* Y6AuSb2 in P-62m: r2SCAN+rVV10 total magnetic moment per atom 0.57 μB per atom